Task: estimate the LDA result for Ta at the Ir position in orthorhombic IrMoO₅ (Amm2, orthorhombic) (1 in 4) (remark: doubtful).
Answer: density of states within about 0.4 eV of the Fermi level 0.335 states/eV per atom

Task: estimate the r2SCAN result for tetragonal Mn₂Co₄PbSb (P4/mmm, tetragonal).
Answer: density of states within about 0.4 eV of the Fermi level 0.386 states/eV per atom, spin polarisation near the Fermi level 25.54 %, largest spin moment on one atom 3.642 μB and energy of mixing from MnCo2Pb and MnCo2Sb in the Fm-3m structure -10.83 meV/atom

Q: What does r2SCAN+D4 give for monoclinic Sr₃Ag₃Zn₈ (C2/m, monoclinic)?
A: The density of states within about 0.4 eV of the Fermi level is 0.439 states/eV per atom.

Task: estimate the LDA result for a substitutional Ta dopant in hcp silver (1 in 36).
Answer: density of states within about 0.4 eV of the Fermi level 0.371 states/eV per atom

Q: What does r2SCAN give for CaAgZn4 (F-43m)?
A: The density of states within about 0.4 eV of the Fermi level is 0.379 states/eV per atom.

Task: estimate the HISS result for Ru substituting for Co (next to 1 Cu, 1 In and 6 Sb) in In3Cu2Co2Sb3 (P3m1) (1 in 6).
Answer: density of states within about 0.4 eV of the Fermi level 0.306 states/eV per atom

Q: What does HSE06 give for P at the Bi position in trigonal Zr₆Bi₂As (P31m, trigonal) (1 in 6)?
A: The density of states within about 0.4 eV of the Fermi level is 0.583 states/eV per atom.

Task: estimate the HSE06 result for a neutral vacant Ge site (next to 1 Ge and 3 Sn) in monoclinic ordered Sn₀.₅Ge₀.₅ (Cm, monoclinic) (36-atom cell).
Answer: density of states within about 0.4 eV of the Fermi level 0.176 states/eV per atom

Task: estimate the v2-sregTM result for ScTiO (P4/nmm).
Answer: density of states within about 0.4 eV of the Fermi level 0.815 states/eV per atom

Task: estimate the r2SCAN result for a neutral vacant Cu site (next to 3 Ag and 9 Cu) in rhombohedral CoAgCu₃ (R3m, rhombohedral) (35-atom cell).
Answer: density of states within about 0.4 eV of the Fermi level 0.412 states/eV per atom, spin polarisation near the Fermi level -33.67 %, net spin moment of the cell 13.08 μB and largest spin moment on one atom 2.001 μB

Task: estimate the r2SCAN+rVV10 result for a neutral C vacancy (site 2 of 3) in Si5C3 (P3m1) (32-atom cell).
Answer: density of states within about 0.4 eV of the Fermi level 0.093 states/eV per atom

Q: What does PBEsol give for Hf2CoNi2Si4 (P3m1)?
A: The density of states within about 0.4 eV of the Fermi level is 0.536 states/eV per atom.

Q: What does BLYP give for monoclinic Au₃Zn₅Cu₃ (Cm, monoclinic)?
A: The density of states within about 0.4 eV of the Fermi level is 0.254 states/eV per atom.

Q: What does r2SCAN+SOC give for monoclinic Ti₂AgAl₃ (C2/m, monoclinic)?
A: The density of states within about 0.4 eV of the Fermi level is 0.480 states/eV per atom.

Q: What does r2SCAN+SOC give for tetragonal Mg₄Y₅Ag (P4/mmm, tetragonal)?
A: The density of states within about 0.4 eV of the Fermi level is 0.926 states/eV per atom.

Task: estimate the BEEF-vdW result for In substituting for Ga in Nb6PdGa (Pm-3) (1 in 4).
Answer: density of states within about 0.4 eV of the Fermi level 1.214 states/eV per atom

Task: estimate the HSE06 result for Sr2Pt3InGe4 (P-4m2).
Answer: density of states within about 0.4 eV of the Fermi level 0.336 states/eV per atom

Task: estimate the TM result for Pt at the Ir position in tetragonal CaIr₂Ge₂ (I4/mmm, tetragonal) (1 in 10).
Answer: density of states within about 0.4 eV of the Fermi level 0.305 states/eV per atom

Q: What does HSE06 give for CaRh2Ge2 (I4/mmm)?
A: The density of states within about 0.4 eV of the Fermi level is 0.249 states/eV per atom.

Task: estimate the LDA result for a neutral vacant P site in tetragonal ScPt₅P (P4/mmm, tetragonal) (28-atom cell).
Answer: density of states within about 0.4 eV of the Fermi level 0.493 states/eV per atom

Task: estimate the HSE03 result for neutral antisite Cu on the Y sublattice in monoclinic Y₂Ni₂Cu₃ (C2/m, monoclinic) (28-atom cell).
Answer: density of states within about 0.4 eV of the Fermi level 0.417 states/eV per atom

Task: estimate the N12 result for a neutral Sn vacancy (site 1 of 3) in Sn3Si4C3 (Cm) (30-atom cell) (remark: doubtful: a label or description may not fit the structure that was computed).
Answer: density of states within about 0.4 eV of the Fermi level 0.161 states/eV per atom

Q: What does PBEsol give for Ti3GaO6 (R3) (remark: doubtful: two programs disagree under PBEsol)?
A: The density of states within about 0.4 eV of the Fermi level is 0.523 states/eV per atom, the spin polarisation near the Fermi level is 27.84 % and the largest spin moment on one atom is 0.593 μB.

Task: estimate the HSE06 result for Ag substituting for Au (11-fold site) in MgAu7Al2 (Fmmm) (1 in 21).
Answer: density of states within about 0.4 eV of the Fermi level 0.250 states/eV per atom

Q: What does r2SCAN+SOC give for Bi at the Mo position in Mo₂GaC MAX phase (P6₃/mmc, hexagonal) (1 in 16)?
A: The density of states within about 0.4 eV of the Fermi level is 0.574 states/eV per atom.

Q: What does HSE06 give for a neutral vacant Pb site in tetragonal Zr₆Pb₂O (P4/mnc, tetragonal) (36-atom cell)?
A: The density of states within about 0.4 eV of the Fermi level is 0.606 states/eV per atom.

Task: estimate the r2SCAN+D3(BJ) result for In at the Zn position (8-fold site) in hexagonal CaCu₂Zn₉ (P6/mmm, hexagonal) (1 in 27).
Answer: density of states within about 0.4 eV of the Fermi level 0.225 states/eV per atom

Task: estimate the PBEsol result for a neutral vacant Sc site in hexagonal Sc₂PdGa₃ (P6₃/mmc, hexagonal) (36-atom cell).
Answer: density of states within about 0.4 eV of the Fermi level 0.719 states/eV per atom

Task: estimate the r2SCAN+SOC result for SrMg4Ge3 (P4/mmm).
Answer: density of states within about 0.4 eV of the Fermi level 0.137 states/eV per atom

Q: What does r2SCAN give for neutral antisite Al on the Si sublattice in trigonal CoAl₆Si₂ (P31m, trigonal) (27-atom cell)?
A: The density of states within about 0.4 eV of the Fermi level is 0.242 states/eV per atom.

Q: What does PBEsol give for neutral antisite Rh on the Sn sublattice in tetragonal YRh₅SnP₂ (P4/mmm, tetragonal) (36-atom cell)?
A: The density of states within about 0.4 eV of the Fermi level is 0.632 states/eV per atom.

Q: What does HSE03 give for As at the Si position in tetragonal Mg₂LaSi₂ (I4/mmm, tetragonal) (6.25% As)?
A: The density of states within about 0.4 eV of the Fermi level is 0.358 states/eV per atom.